Computed values

At the DFT (PBE) level, a freestanding sheet of ordered SnSe0.5S1.5 shows an average in-plane Young's modulus of the sheet of 62.42 N/m.

At the SevenNet-l3i5 (machine-learned potential) level, a freestanding sheet of AlB3N4 shows an average in-plane Young's modulus of the sheet of 177.5 N/m.

At the SevenNet-0 (machine-learned potential) level, a freestanding sheet of CrOCl shows an average in-plane Young's modulus of the sheet of 87.70 N/m.

According to PET-OMat-S (machine-learned potential), a freestanding sheet of Al3BN4 has an average in-plane Young's modulus of the sheet of 131.2 N/m.

According to DFT (PBEsol), a freestanding sheet of H2Al2S3O has an average in-plane Young's modulus of the sheet of 57.76 N/m.

At the DFT (PBEsol) level, a freestanding sheet of Ga4TeSeS2 shows an average in-plane Young's modulus of the sheet of 70.51 N/m.

At the DFT (PBEsol) level, a freestanding sheet of AlBN2 shows an average in-plane Young's modulus of the sheet of 146.0 N/m.

According to r2SCAN+rVV10, a freestanding sheet of molybdenum selenide (MoSe2) has an average in-plane Young's modulus of the sheet of 113.9 N/m.

According to DFT (PBEsol), a freestanding sheet of Ga6TeS2Se3 has an average in-plane Young's modulus of the sheet of 72.50 N/m.

At the revPBE level, a sheet of PbICl shows an average in-plane Young's modulus of the sheet of 13.78 N/m.

At the PET-MAD-S 1.6 (machine-learned potential) level, a freestanding sheet of In2Ga2Te3Se shows an average in-plane Young's modulus of the sheet of 50.76 N/m and a ΔE_mix vs. isostructural 2D InGaSe2 and 2D InGaTe2 of -3.329 meV atom⁻¹.

At the SevenNet-l3i5 (machine-learned potential) level, a freestanding sheet of AlB2N3 shows an average in-plane Young's modulus of the sheet of 155.2 N/m.

At the CHGNet 0.3.0 (machine-learned potential) level, a freestanding sheet of ordered HfTe1.5Se0.5 shows an average in-plane Young's modulus of the sheet of 15.29 N/m.

At the SevenNet-l3i5 (machine-learned potential) level, a sheet of GaSe shows an average in-plane Young's modulus of the sheet of 47.49 N/m.

According to DFT (r2SCAN), a freestanding sheet of InGaSSe has an average in-plane Young's modulus of the sheet of 66.95 N/m.

According to DFT (PBEsol), a freestanding sheet of BiSbTe3 has an average in-plane Young's modulus of the sheet of 55.01 N/m.

According to DFT (PBEsol), a freestanding sheet of indium selenide (InSe) has an average in-plane Young's modulus of the sheet of 50.01 N/m.

At the SevenNet-0 (machine-learned potential) level, a freestanding sheet of GeC shows an average in-plane Young's modulus of the sheet of 91.45 N/m.

At the DFT (PBEsol) level, a freestanding sheet of cadmium bromide (CdBr2) shows an average in-plane Young's modulus of the sheet of 25.37 N/m.

According to SevenNet-l3i5 (machine-learned potential), a freestanding sheet of hafnium zirconium sulfide (Hf2ZrS6) has an average in-plane Young's modulus of the sheet of 66.03 N/m.

At the Stillinger-Weber (force field) level, a freestanding sheet of Mo3Se2S4 shows an average in-plane Young's modulus of the sheet of 97.05 N/m.

At the CHGNet 0.3.0 (machine-learned potential) level, a freestanding sheet of chromium chloride (CrCl3) shows an average in-plane Young's modulus of the sheet of 29.03 N/m.

According to PET-OMat-S (machine-learned potential), a freestanding sheet of HAlS2 has an average in-plane Young's modulus of the sheet of 74.17 N/m.

At the PET-OMAD-S (machine-learned potential) level, a freestanding sheet of InSbTe3 shows an average in-plane Young's modulus of the sheet of 40.72 N/m.